BaLaAuTe3 [Cmcm], neutral Te-on-Au antisite, 36-atom cell by r²SCAN -> calculated widest gap in the density of states around EF 1.265 eV, calculated gap between the highest occupied and lowest unoccupied levels 0.000 eV
Ag4C4N4Te3S [Pm] by HSE06 -> calculated E_gap 2.71 eV